First-principles data

Compound	Symmetry	Theory	Result
AgZn₂InTe₄	I-42m, no. 121	HSEsol	calculated minimum vertical gap between the valence and conduction bands 1.49 eV; volumetric mass density 5.92 g/cm3; decomposition energy (negative if stable) 8 meV atom⁻¹
KInS2	I4/mcm	HSEsol	calculated minimum vertical gap between the valence and conduction bands 3.27 eV; volumetric mass density 3.66 g/cm3; decomposition energy (negative if stable) 25 meV atom⁻¹
CsRb₃S₂	Pmc2₁, no. 26	HSE06	calculated minimum vertical gap between the valence and conduction bands 3.19 eV
PbZnF₆	R-3, no. 148	HSE06	calculated minimum vertical gap between the valence and conduction bands 4.09 eV
lutetium oxide fluoride	R-3m, no. 166	HSE06	calculated minimum vertical gap between the valence and conduction bands 7.05 eV
BaTa2Se3S	Cmm2	HSE06	calculated minimum vertical gap between the valence and conduction bands 0.84 eV
LaGdCl₆	P-1, no. 2	HSE06	calculated minimum vertical gap between the valence and conduction bands 5.47 eV
K₂Na₂OCl₂	I4/mmm, no. 139	HSE06	calculated minimum vertical gap between the valence and conduction bands 3.48 eV